Calculations on a Zn atom (bonded to 5 O and 1 H; to 5 O without the defect; 1.84 Å from the defect) at an O vacancy holding two H (charge 0; as two H on metals; the missing O was bonded to 1 In and 2 Ga; nearest metals Ga at 2.0 Å, Ga at 2.0 Å, In at 2.4 Å, Zn at 2.9 Å and Zn at 3.0 Å) in amorphous InGaZnO4 (a-InGaZnO4) with HSE06 on r²SCAN geometries (remark: such values missed their lab check; a learned potential made the glass) yield a nuclear quadrupole coupling constant C_Q of ⁶⁷Zn of -15.9 MHz.
With r²SCAN+rVV10, we obtain for a shorted BaTiO3 FeCAP (P4mm phase, (001) orientation) with SrO-terminated SrRuO3(001) on both sides (17 cation planes thick, ending in TiO2, at -0.6% biaxial strain, cubic perovskite SrRuO3 strained to fit the film, abrupt single-domain model, at the interface that the polarization points toward) (remark: not checked against measurements) a N_contacts/A for Ti(film)–O(electrode) of 6.4 per nm², a minimum d(Ti–O) across the interface (film Ti, electrode O) of 1.84 Å, an average Ti(film)–O(electrode) contact distance of 1.84 Å, a N_contacts/A for O(film)–Sr(electrode) of 25.7 per nm², a minimum d(O–Sr) across the interface (film O, electrode Sr) of 2.81 Å and an average O(film)–Sr(electrode) contact distance of 2.81 Å.
Calculations on the reaction MoO2Cl2 → MoO2Cl* + Cl* at a full inhibitor layer of trimethoxy(phenyl)silane (bound by SiPh(OMe)3 → SiC8H11O2* + CH3O*; 1.1 per nm²), less one molecule per cell, on bare TiN(100) (1.78 nm² cell, gas at 10 Pa) with transition-state theory on rev-vdW-DF2//r²SCAN+rVV10 (remark: not checked against measurements; with estimated vibrations) yield an Arrhenius activation energy of the reaction from the adsorbed state at 400 °C of 0.72 eV, a log10 of the rate constant from the adsorbed state in s⁻¹ at 400 °C of 7.8, a base-10 logarithm of the reverse rate coefficient in s⁻¹ at 400 °C of 9.6 and a log10 of the forward turnover frequency in s⁻¹ at 400 °C, neglecting the reverse reaction of 4.2.
Calculations on a free-standing (101) slab of polar orthorhombic (Pca21) ZrO2 with 8 cation layers (polar axis [001], H2O-covered surfaces (4 H2O/37 Å² each)) with r²SCAN+rVV10 (remark: not checked against measurements; it may have no barrier to the lower form; some molecules are loosely bound and turn easily; sensitive to the arrangement of H; only metastable) yield a vacuum level difference between the polar faces (positive minus negative) of -2.91 eV and a ΔIP vs. bare film (bulk VBM reference, mean of both surfaces) of -0.72 eV.
Calculations on a single Ru atom adsorbed at the B step edge (triangular microfacet) of Co(0001) with transition-state theory on RPBE (remark: the same calculation in r2SCAN+rVV10 missed its lab check on barriers) yield a rate constant k(25 °C) per path for descent of the step by hopping of 0.0043 s⁻¹, a rate constant k(100 °C) per path for descent of the step by hopping of 4.1 s⁻¹, a rate constant k(250 °C) per path for descent of the step by hopping of 10000 s⁻¹ and a rate constant k(400 °C) per path for descent of the step by hopping of 780000 s⁻¹.
Calculations on a substitutional titanium atom in cubic diamond (C) (charge -1, spin 1/2, about D2d symmetry, nucleus: Ti with 12 C at 1.85 to 2.58 Å, part of the defect and with the most spin) with r²SCAN on HSE06 geometries (remark: not checked against measurements) yield a ⁴⁷Ti QCC of 21.4 MHz.
Calculations on Si-Si bond breaking by HF in the presence of H3O⁺ in water for silicon modeled as a Si(SiH3)2(OH)-SiH3 cluster (3 extra explicit H2O, [preassociated etchant] = 1 M, associative mechanism) with r²SCAN-D4/SMD//B3LYP-D4 (remark: this method missed its lab check) yield a ΔG of the reactant complex vs. separated reactants (25 °C) of 24.5 kJ mol⁻¹, a G(TS1) − ΣG(isolated reactants) at 25 °C (Si–F bond formation and 3 H transfers) of 77.9 kJ mol⁻¹, a ΔG of the adduct intermediate with respect to the separate reactants at 25 °C of 79.7 kJ mol⁻¹ and a ΔG(TS2) vs. separated reactants (Si–Si cleavage, 2 H transfers, 25 °C) of 125.9 kJ mol⁻¹.
Calculations on the reaction [S]* + HfCp(OMe)3 → OMe* + [S]Hf(C5H5)(OMe)2 (HfCp(OMe)3 = (cyclopentadienyl)trimethoxohafnium) at a full inhibitor layer of butanethiol (bound by BuSH → C4H9* + S* + ½ H2; 2.7 per nm²) on bare (110) face of tungsten (simulation cell cross-section 1.48 nm²) with rev-vdW-DF2//r²SCAN+rVV10 (remark: not checked against measurements) yield a net reaction energy with reactants and products at infinite separation of 4.15 eV.
With r²SCAN+rVV10, we obtain for a freestanding (110)-oriented tetragonal HfO2 (P42/nmc) thin film with a thickness of 4 cation layers (indexed with a = 3.6 Å, b = 3.6 Å, c = 5.2 Å, coverage of 2 H2O per 26 Å² on each surface) (remark: not checked against measurements) a cation Bader charge averaged over cation layer 1 on both sides (layer 1 = outermost) of 2.70 e and a cation Bader charge averaged over cation layer 2 on both sides (layer 1 = outermost) of 2.66 e.
Calculations on Mo(NH)(CO)4(ads) on β-Mo2N(001) (Mo/N-term.) with rev-vdW-DF2 (remark: this method missed its lab check; some starts fell apart, so it may be short-lived) yield a formation energy referenced to solid Mo and gas-phase CH4, H2O, NH3 and H2 of 4.10 eV.
Calculations on gas-phase ligand exchange between SiH2I2 and Zn(C2H5)2 to form SiH2ICH2CH3 and Zn(C2H5)I with PBE0-D3(BJ)//ωB97X-D3(BJ) (remark: not checked against measurements) yield a ΔHr(T = 298 K) of -117.9 kJ mol⁻¹.
Calculations on the reaction Hf(OtBu)4 → C16H35HfO4* + H* (by C-H scission; Hf(OtBu)4 = tetrakis(tert-butoxo)hafnium) at a full inhibitor layer of ethanol (bound by EtOH → C2H5O* + ½ H2; 4.7 per nm²), less one molecule per cell, on bare (111) face of copper (simulation cell cross-section 1.48 nm²) with optB88-vdW//r²SCAN+rVV10 (remark: not checked against measurements; the inhibitors move aside, over an unknown barrier) yield a saddle-point energy relative to the isolated reactants of 0.59 eV, an ETS − EIS, with the adsorbed state as initial state (IS) of 1.84 eV, a shift of the transition-state energy by the inhibitor, inhibited less uninhibited surface, each at its best site of 0.44 eV and a ΔE, separated reactants → adsorbed products of -0.04 eV.
Calculations on a C atom (in C2H5Zn; bonded to 2 H, C and Zn) of the adsorbed product of the step O-SiMe3* + ZnEt2 → O-ZnEt* + SiMe3Et (earlier: SiMe3(NMe2) binds at O-H and loses NMe2 as HNMe2) on α-cristobalite SiO2 (101) with silanol number αOH = 4.9 nm⁻² (single silanols) (surface coverage 0.61 nm⁻²) with r²SCAN+rVV10 (remark: the product may have lower forms) yield a minimum bond distance r_min(C–H) of 1.09 Å, a largest bond length d(C–H) of 1.10 Å, a carbon–carbon bond length of 1.53 Å, a d_C-Zn of 1.92 Å and a height above the topmost non-hydrogen atom of the adsorbate-free surface of 2.0 Å.
With r²SCAN+rVV10, we obtain for the reaction O-H* + Hf(NMe2)4 → O-Hf(NMe2)3* + HNMe2 (Hf(NMe2)4 = tetrakis(dimethylamido)hafnium) at a full inhibitor layer of acetic acid (bound by AcOH + OH* → C2H3O2* + H2O; 3.9 per nm²), less one molecule per cell, on amorphous Ta2O5 with 4.7 OH per 100 Å² of surface (simulation cell cross-section 1.27 nm²) (remark: not checked against measurements; one patch of a glass that a learned potential made; the separated products may be too high; the slab has a lower form) a net reaction energy with reactants and products at infinite separation of -1.78 eV.
Calculations on the gas-phase dissociation AlCl2(OSiMe3)⁻ → AlCl(OSiMe3)⁻ + Cl with ωB97M-V//ωB97X-D3(BJ) (remark: not checked against measurements) yield a dissociation energy at 0 K of 3.87 eV.
Calculations on a freestanding anatase-phase (I41/amd) TiO2 nanosheet with (101) faces and 4 cation layers (2×1 cell, with 1 × (O replaced by 2 F) on each face per 39 Å² cell) with r²SCAN+rVV10 (remark: not checked against measurements) yield an average bond length in cation layer 1 from the surface (averaged over both surfaces) of 1.919 Å and an average bond length in cation layer 2 from the surface (averaged over both surfaces) of 1.944 Å.
With transition-state theory on optB88-vdW//r²SCAN+rVV10, we obtain for the reaction [C4H9O3P]H* + MoCl5 → [C4H9O3P]MoCl4* + HCl at a full inhibitor layer of butylphosphonic acid (bound by BuPO3H2 + OH* → PC4H10O3* + H2O; 5.4 per nm²), less one molecule per cell, on amorphous Al2O3 with 7.2 OH per 100 Å² of surface (1.11 nm² supercell, gas pressure 10 Pa) (remark: not checked against measurements; from a constrained structure, not a true saddle; one patch of a glass that a learned potential made; the reference layer relaxed to a lower form; the slab has a lower form; the true top may be higher; with estimated vibrations) an Arrhenius activation energy of the reaction from the adsorbed state at 400 °C of 0.65 eV, a log10 of the rate constant from the adsorbed state in s⁻¹ at 400 °C of 8.3 and a log10 of the reactive sticking probability at 400 °C of -0.7.
Calculations on the gas-phase reaction Al(iPr-amd)I2 → Al(iPr-amd)I + I (iPr-amd: N,N'-diisopropylacetamidinate) with a collision-limit estimate on ωB97M(2)//PBE0-D3(BJ) with Lindemann falloff (remark: not checked against measurements) yield an upper bound on the rate constant as log10(k/s⁻¹), 300 °C, 100 Pa N2 of -16.4.
Calculations on a Zn atom (bonded to 4 O; 3.26 Å from the defect) at an O vacancy (charge 0; the missing O was bonded to 1 In and 2 Ga; nearest metals In at 1.5 Å, Ga at 1.7 Å, Ga at 2.8 Å, Zn at 3.2 Å and Zn at 3.3 Å) in amorphous indium gallium zinc oxide with an atomic ratio of In:Ga:Zn = 2:1:1 with DFT (r2SCAN) (remark: such values missed their lab check; a learned potential made the glass) yield a nuclear quadrupole coupling constant C_Q of ⁶⁷Zn of -30.8 MHz and an EFG asymmetry parameter η of 0.69.
With r²SCAN (VASP), we obtain for Al on Ru's site at the intrinsic stacking fault on (111) in Ru in Fm-3m (relative to its site in the bulk) (remark: not checked against measurements; the reference site may not be converged) a site energy ΔE in a hexagonal (ABA) stacking environment, 1.1 Å from the central plane of the planar defect of 0.300 eV, a segregation energy in a cubic-stacked layer 3.2 Å from the fault centre of 0.077 eV, a segregation energy in a cubic-stacked layer 5.4 Å from the fault centre of -0.081 eV and a segregation energy in a cubic-stacked layer 9.8 Å from the fault centre of -0.034 eV.
With optB88-vdW//rev-vdW-DF2, we obtain for the reaction MoI4* + SiH3* → MoI3* + SiH3I* on Si-terminated tetragonal MoSi2(112) (remark: the same calculation in rev-vdW-DF2 missed its lab check; a lower path, on which other bonds change too, may exist; no saddle, as the path falls straight to the products; further bonds break past the saddle) a top of the proposed energy profile, referenced to the individually adsorbed reactants of 0.45 eV.
With transition-state theory on ωB97M-V//PBE0-D3(BJ), we obtain for the gas-phase reaction NbEt5 + H2O → NbEt4(OH) + C2H6 (remark: not checked against measurements; the barrier from the reactants' complex may be much higher) a log10 of the reaction frequency per molecule (s⁻¹) in 100 Pa of co-reactant at 200 °C of -0.6, a log10 of the reaction frequency per molecule (s⁻¹) in 100 Pa of co-reactant at 300 °C of -0.1 and a log10 of the reaction frequency per molecule (s⁻¹) in 100 Pa of co-reactant at 400 °C of 0.2.
Calculations on an O atom (bonded to 3 Ga; 2.65 Å from the defect) at interstitial H (charge -1; as H on metal; nearest metals Ga at 1.5 Å, Ga at 2.8 Å, Ga at 3.1 Å, Ga at 3.3 Å and In at 3.4 Å) in amorphous In-Ga-O with In:Ga = 1:5 with LAK on r²SCAN geometries (remark: such values missed their lab check; a learned potential made the glass; usually not the lowest form at this charge) yield a nuclear quadrupole coupling constant C_Q of ¹⁷O of 5.14 MHz.
With r²SCAN ΔSCF, we obtain for an O atom (of a hydroxyl; neighbours Ga at 1.87 Å (which has 4 O), Zn at 1.96 Å (4 O); H at 0.999 Å; 1.0 Å from the defect) at interstitial H (charge -1; as a hydroxyl; nearest metals Ga at 2.4 Å, Zn at 2.6 Å, Zn at 2.8 Å, In at 2.9 Å and Ga at 3.0 Å) in amorphous indium gallium zinc oxide with an atomic ratio of In:Ga:Zn = 4:2:3 (remark: a learned potential made the glass; metals trap two of the electrons, and in HSE06 such forms are almost never as stable as charge +1; without the cell's charged background, about 0.2 eV higher per unit of positive charge) an oxygen 1s core-level binding energy minus its mean value in the film without defects of 1.86 eV.